Simulation summary

According to r2SCAN, Bi2VO5 (space group I4mm) has a V/N of 14.1 Å3/atom.

At the r2SCAN level, Li8Ti12B32F (space group P-6m2) shows a density ρ of 3.34 g/cm3, an energy above the lowest-energy combination of other phases of 23 meV atom⁻¹, a cohesive energy Ec of 5.98 eV atom⁻¹ and a N(EF) of 0.11 per eV per atom.